First-principles data

At the ωB97X-D3(BJ) level, gaseous La(SiMe3)Cl2⁻ (doublet, rearranged, anion of: dichloro(trimethylsilyl)lanthanum) shows a La-Si distance of 3.070 Å and a shortest La-Cl distance of 2.667 Å.